{"compound": "Sc6AgTe2", "space_group": "P-62m, no. 189", "system": "(10-10) surface, slab thickness = 20.2 Å", "method": "rev-vdW-DF2", "electron work function [eV]": 3.5}